DFT results

When the reaction SiH2(g) + H* → SiH3* (insertion in a surface bond) at a surface Si atom on H-terminated Si(001)-(2×1) under +1.5% biaxial strain (2.44 nm² simulation cell) is calculated with r2SCAN+rVV10 (remark: not checked against measurements; no saddle was found), the E_act, measured from the start of the reaction coordinate is 0.00 eV. When the etch step (*O)3Si(NH2) + HCl(g) → (*O)3SiCl + NH3(g) (HCl replacing NH2) on α-cristobalite SiO2(101) with 4.9 single silanols per nm² (1.63 nm² cell) is calculated with r2SCAN+rVV10 (remark: this method missed its lab check on barriers; a higher saddle may lie on the way; the saddle covers only a later part of the step), the activation energy barrier with the start of the path taken as zero is 0.77 eV and the TS energy relative to isolated reactants is -0.10 eV. We ran RPBE//r2SCAN+rVV10 on the etch step (*N)2(*NH)SiF + H2O(g) → (*N)(*NH)SiF(OH) + *NH (H2O breaking the Si-N back bond (to *N)) on β-Si₃N₄(0001) with surface group densities of 6.0 nm⁻² for OH and 6.0 nm⁻² for NH (lateral cell size: 1.50 nm²) (remark: r2SCAN+rVV10 missed its lab check on barriers; a higher saddle may lie on the way; the saddle covers only a later part of the step; the saddle may be that of another motion; the surface is metastable, as it has a lower form) and found that its forward barrier from the adsorbed state is 1.93 eV and its TS energy relative to isolated reactants is 1.76 eV. When the reaction O-H* + O-Hf(NEtMe)3* → (O)2Hf(NEtMe)2* + HNEtMe (later ligand exchange; following O-H* + Hf(NEtMe)4 → O-Hf(NEtMe)3* + HNEtMe; the grafted Hf is bonded to two O and one OH of the surface) on hydroxylated HfO₂ (monoclinic) (001), 7.6 bridging OH/nm^2 (1.06 nm² simulation cell) is calculated with r2SCAN+rVV10 (remark: this method missed its lab check on barriers), the Ea is 0.48 eV, the Eb,rev referenced to the adsorbed products is 1.24 eV and the overall kinetic barrier for reaction and desorption (largest cumulative climb between any state and a later one) is 1.27 eV. When the reaction Cl* + H* → HCl(g) (recombinative desorption) at two bonded surface atoms (Si-Cl and Ge-H) on otherwise H-covered Si(110) (1.25 nm² cell) is calculated with r2SCAN+rVV10 (remark: this method missed its lab check on barriers), the Ea is 2.44 eV, the Eb,rev referenced to the adsorbed products is 0.04 eV and the overall kinetic barrier for reaction and desorption (largest cumulative climb between any state and a later one) is 2.69 eV. We ran optB88-vdW//r2SCAN+rVV10 on the reaction O-H* + CoCp2 → O-Co(C5H5)* + CpH (CoCp2 = bis(cyclopentadienyl)cobalt) on TiN(111) + 1 ML O (next-layer N sites) + 1/3 ML H (on O) (0.93 nm² periodic slab model) (remark: r2SCAN+rVV10 missed its lab check on barriers; from a constrained structure, not a true saddle) and found that its activation energy Ea referenced to the adsorbed state is 0.97 eV and its ETS relative to the separated reactants is -0.11 eV.